DFT-r2SCAN run on naquite (FeSi), Na_{Fe} defect, 1 of 16 replaced finished: lattice constant a = 4.471 Å, mean distance from the doped site to its 13 nearest neighbours = 2.628 Å
DFT-PBEsol run on InCu4Tb (No. 216), Pd_{Cu} defect, 1 of 16 replaced finished: lattice constant a = 7.157 Å, mean distance from the doped site to its 6 nearest neighbours = 2.595 Å, change in volume per atom = 0.994 %
DFT-r2SCAN run on Y4GeSnSe2 (I-4m2) finished: lattice constant a = 5.929 Å, lattice constant c = 11.90 Å
DFT-r2SCAN run on CuLa3GeS7 (No. 173), Cl_{S} defect (site 2 of 3), 1 of 14 replaced finished: lattice constant a = 10.31 Å, lattice constant c = 6.044 Å, mean distance from the doped site to its nearest neighbour = 2.360 Å, change in volume per atom = 0.876 %
DFT-r2SCAN run on Cu3PtCo3 (No. 160) finished: lattice constant a = 2.569 Å, lattice constant c = 44.55 Å, density = 11.01 g/cm³, mean distance to the nearest neighbour = 2.545 Å, shortest distance between two atoms = 2.526 Å
DFT-r2SCAN run on L12 CuAu3, Pb_{Au} defect, 1 of 24 replaced finished: lattice constant a = 4.036 Å, mean distance from the doped site to its 12 nearest neighbours = 2.927 Å, change in volume per atom = 1.796 %
DFT-r2SCAN run on In7P4Sb3 (No. 1) finished: lattice constant a = 4.373 Å, lattice constant b = 9.765 Å, lattice constant c = 10.67 Å
DFT-r2SCAN run on Ni3MgB (No. 221) finished: lattice constant a = 3.826 Å
DFT-r2SCAN run on GaMg2Ba2 (No. 2), Cd_{Ga} defect, 1 of 6 replaced finished: lattice constant a = 7.122 Å, lattice constant b = 7.126 Å, lattice constant c = 8.083 Å, mean distance from the doped site to its 4 nearest neighbours = 2.981 Å, change in volume per atom = 1.246 %
DFT-r2SCAN run on Pb4SSeTe2 (No. 12) finished: lattice constant a = 14.77 Å, lattice constant b = 4.459 Å, lattice constant c = 7.722 Å, density = 7.927 g/cm³, mean distance to the nearest neighbour = 3.093 Å, β of the conventional cell = 100.0 °
DFT-r2SCAN run on Ge5C (No. 164), Si_{Ge} defect (site 4 of 5), 1 of 40 replaced finished: lattice constant a = 3.778 Å, lattice constant c = 18.56 Å, mean distance from the doped site to its 4 nearest neighbours = 2.350 Å, change in volume per atom = -0.308 %
DFT-r2SCAN run on ordered Hf0.75Ti0.25N (No. 12), B_{N} defect (site 1 of 5), 1 of 24 replaced finished: lattice constant a = 10.02 Å, lattice constant b = 4.487 Å, lattice constant c = 8.957 Å, mean distance from the doped site to its 6 nearest neighbours = 2.214 Å, change in volume per atom = 0.784 %
DFT-r2SCAN run on Sc2YN3 (No. 63), C_{N} defect (next to 4 Sc and 1 Y), 1 of 18 replaced finished: lattice constant a = 11.47 Å, lattice constant b = 6.619 Å, lattice constant c = 4.660 Å, mean distance from the doped site to its 5 nearest neighbours = 2.270 Å, change in volume per atom = 0.715 %
DFT-r2SCAN run on Ti2NbAl3 (Cmmm) finished: lattice constant a = 3.981 Å, lattice constant b = 11.97 Å, lattice constant c = 4.082 Å
r2SCAN+D3(BJ) run on SnPdSe4 (No. 12) finished: lattice constant a = 11.60 Å, lattice constant b = 3.781 Å, lattice constant c = 6.476 Å
DFT-r2SCAN run on Al6PAs3Sb2 (No. 6) finished: lattice constant a = 7.115 Å, lattice constant b = 4.109 Å, lattice constant c = 10.06 Å